DFT results

Q: What does PBEsol give for Mg₄IrNiIn₂ (P6̄m2) (in the Mg₄IrPtIn₂ lattice)?
A: The N(E) within ~0.2 eV of E_F is 0.553 states/eV per atom, the Voigt–Reuss–Hill shear modulus is 27.19 GPa, the Young's modulus (Voigt–Reuss–Hill average) is 72.43 GPa, the elastic stiffness coefficient c11 is 127.0 GPa, the elastic stiffness coefficient c12 is 80.83 GPa and the elastic stiffness coefficient c13 is 31.57 GPa.

Q: What does r²SCAN give for LaYCu₂Ni₂ (P3̄m1)?
A: The N(E) within ~0.2 eV of E_F is 0.643 states/eV per atom.

Task: estimate the AM05 result for SrPdS₂O (Cmcm) (in the SrNiS₂O lattice).
Answer: N(E) within ~0.2 eV of E_F 0.437 states/eV per atom

Task: estimate the WC result for UPt (Cmcm) (biaxially strained by +1.2% in the (001) plane).
Answer: N(E) within ~0.2 eV of E_F 2.172 states/eV per atom, mean carrier speed at the Fermi energy 1.378 10⁵ m/s and spin polarization near the Fermi level 36.99 %

Task: estimate the LDA result for CuNi₂AuIn₂ (Cmmm).
Answer: N(E) within ~0.2 eV of E_F 0.506 states/eV per atom

Q: What does r2SCAN+SOC give for USbBi (P4/nmm) (biaxially strained by +3.6% in the (100) plane)?
A: The N(E) within ~0.2 eV of E_F is 0.693 states/eV per atom, the largest single-site spin moment (m_max) is 2.140 μ_B and the maximum absolute local orbital moment is 1.219 μ_B.

Q: What does BEEF-vdW give for InSc₂Ni (P4/mmm)?
A: The N(E) within ~0.2 eV of E_F is 0.635 states/eV per atom and the mean carrier speed at the Fermi energy is 4.204 10⁵ m/s.

Q: What does HSE06 give for Pt₂ZnGe₂ (P3̄m1) (under 6 GPa)?
A: The N(E) within ~0.2 eV of E_F is 0.221 states/eV per atom.